Simulation summary

Q: What does GGA-PBEsol give for the (100) facet of B19 TiPd (13.6 Å film)?
A: The density of electronic states g(E) within roughly 0.2 eV on either side of the Fermi level is 1.338 states/eV per atom.